Calculated properties

Ga8TeSe7 in P3m1, +0.75% uniaxial strain along [11-20]; r2SCAN+D3(BJ); a: 3.799 Å; unit-cell edge length c: 32.36 Å; crystallographic density Dx: 5.059 g/cm³; mean nearest-neighbour distance: 2.456 Å; distance from tellurium to the closest atom in its first coordination shell: 2.590 Å; maximum first-shell bond length around tellurium: 2.592 Å
Hf₃TaP in Pm3̄m; r²SCAN; crystallographic density Dx: 11.49 g/cm³; mean nearest-neighbour distance: 2.579 Å; a: 4.763 Å; average P-site bond length (6 nearest neighbors): 2.381 Å
CuInSiS₄ in I4̄, -0.5% biaxial strain in the (001) plane; PET-OMat-S+D3(BJ) (machine-learned potential); V/N: 21.0 Å3/atom
AuAg in R3̄m; DFT-LDA; V/N: 16.3 Å3/atom
BaRu₂GeP in I4mm; r²SCAN; room-temperature resistivity: 23.0 μΩ cm
Cd₃Zn₃S₂Te₄ in Cm, +1% biaxial strain in the (001) plane; r²SCAN (remark: without LO-TO splitting); top zone-centre optical mode: 271 cm^-1
HfRuTe in F4̄3m; WC; lowest zone-center optical phonon frequency (negative if imaginary): 160.3 cm^-1
Na₃H₂At in I4/mmm, -1% biaxial strain in the (001) plane; r²SCAN; lattice strain Δd/d0 of the (001) planes: 0.329 %
ZrHfPt in P4/nmm; AM05; formation energy per atom: -0.74 eV atom⁻¹
TaNb₂Mo₅ in I4/mmm; v2-sregTM; calculated Eg: 0.00 eV
HfPb2GeO8 in Cmm2; GGA-PBEsol (remark: doubtful: the gap is so narrow that the bands may be inverted); electron band mass: 0.18 m₀
BaMgAl₃ in I4̄m2, +2% uniaxial strain along [100]; r²SCAN; unit-cell edge length c: 11.72 Å; crystallographic density Dx: 3.160 g/cm³; mean nearest-neighbour distance: 2.906 Å; distance from barium to the closest atom in its first coordination shell: 3.553 Å; maximum first-shell bond length around barium: 3.772 Å; average transverse strain: -0.428 %
TiGa2Al in I-4m2; HSE; density of electronic states g(E) within roughly 0.2 eV on either side of the Fermi level: 0.293 states/eV per atom; mean carrier speed at the Fermi energy: 6.952 10⁵ m/s; shear modulus (VRH average): 88.99 GPa; E_Hill: 212.1 GPa; stiffness matrix element C11: 211.7 GPa; stiffness matrix element C12: 95.49 GPa
LiTl₄Br₃I₂ in C2/m; r²SCAN; formation energy per atom: -1.09 eV atom⁻¹
TiSi₂C₃ in P3m1; HSE; calculated Eg: 1.99 eV
RbVOBr₃Cl in P1; PET-OMat-S (machine-learned potential) (remark: doubtful: it relaxed to a cell whose proportions differ from the given one's by over 8%); K0: 5 GPa